Calculated properties

Hg3STe2 in P1 | MS0 (remark: doubtful: it includes the strain energy of another functional's geometry) | energy relative to the C2 ordering with 38% unlike pairs 4.732 meV per atom